Computed values

[r²SCAN] Sc3As2Te (space group P63/mmc), neutral Te-on-Sc antisite (next to 3 As and 3 Te), 48-atom cell, from the pure elements: ΔEf = 5.2 eV
[r²SCAN] La3CrAlS7 (space group P63), neutral S vacancy (site 3 of 3), 24-atom cell, from the pure elements (remark: doubtful: the cells may differ in a second way, such as a distortion that only some of them made, so their differences needn't come from the stated change): ΔEf = 3.9 eV